DFT results

Calculations on substitutional N on the O site adjacent to substitutional Si on the Y site in cubic Y2O3 (space group Ia-3, no. 206) (net charge -1, electron spin 1/2, host Y site with 6 bonds to O averaging 2.28 Å, symmetry close to C1) with r²SCAN on HSE06 geometries (remark: this charge is never the stable one) yield a N↑ − N↓ summed over all N atoms of 0.00 electrons, a N↑ − N↓ summed over all O atoms of 0.38 electrons, a N↑ − N↓ summed over all Si atoms of 0.01 electrons and a N↑ − N↓ summed over all Y atoms of 0.61 electrons.
With r²SCAN on HSE06 geometries, we obtain for substitutional Pd on the Si site in beta-Si3N4 (space group P63/m, no. 176) (0 charge state, S = 1, near-C1 symmetry) (remark: the ground state is unsure) a N↑ − N↓ summed over all N atoms of 1.11 electrons, a N↑ − N↓ summed over all Pd atoms of 0.82 electrons and a N↑ − N↓ summed over all Si atoms of 0.07 electrons.
Calculations on substitutional N on the O site adjacent to substitutional Zr on the Si site in low quartz (SiO2) (+2 charge state, S = 1/2, symmetry close to C1) with r²SCAN on HSE06 geometries yield a N↑ − N↓ summed over all N atoms of 0.60 electrons, a N↑ − N↓ summed over all O atoms of 0.38 electrons, a N↑ − N↓ summed over all Si atoms of 0.01 electrons and a N↑ − N↓ summed over all Zr atoms of 0.00 electrons.
With r²SCAN on HSE06 geometries, we obtain for substitutional N on the O site adjacent to substitutional Nb on the Zr site in monoclinic ZrO2 (space group P21/c, no. 14) (net charge +1, electron spin 1/2, host O site with 3 bonds to Zr averaging 2.09 Å, symmetry close to C1) (remark: this charge is never the stable one) a N↑ − N↓ summed over all N atoms of 0.82 electrons, a N↑ − N↓ summed over all Nb atoms of -0.02 electrons, a N↑ − N↓ summed over all O atoms of 0.22 electrons and a N↑ − N↓ summed over all Zr atoms of -0.01 electrons.